crystal; space group; functional; result
Fe2Cs3Te4F; Imm2, orthorhombic; r2SCAN+rVV10; "density ρ 4.96 g cm⁻³; energy relative to competing phases 97 meV/atom; cohesive energy 3.33 eV atom⁻¹"
Li9Np2N8; I4/mmm; r2SCAN; magnetization M 0.0 Bohr magnetons per atom